DFT results

1. Zn3Sb2 in C2/m, -2.4% biaxial strain in the (010) plane: r2SCAN-L density of states within about 0.2 eV of the Fermi level 0.040 states/eV per atom
2. NbV2C in Cmcm: WC density of states within about 0.2 eV of the Fermi level 0.520 states/eV per atom